Compound, Case, Theory, Remark, Result
"SiH2Cl2 adsorbed on fluorinated bixbyite In2O3(111), with 10.1 F per nm²", "coverage 0.56 per nm², intact", rev-vdW-DF2//r²SCAN+rVV10, "not checked against measurements; one of several forms of this termination; at best metastable, as a reacted form is lower in r2SCAN+rVV10", binding energy to the surface (negative if bound) -0.49 eV
Al(CH3)2F adsorbed on Al/Ru-terminated RuAl(110), -, r²SCAN+rVV10//rev-vdW-DF2, "the same calculation in rev-vdW-DF2 missed its lab check; some starts fell apart, so it may be short-lived; the slab's lower magnetic state isn't used", "ΔE_ads (negative for stable adsorption) -2.08 eV; formation energy relative to Al(s), CH₄(g), HF(g) and H₂(g) -2.07 eV"